Crystal, Space group, Theory, Result
AgBiSr, P6₃mc, PBE, formation energy -0.62 eV per atom
O₉P₂Ti₂, I4/mmm, r²SCAN, density 2.10 g/cm³; cohesive energy 6.02 eV/atom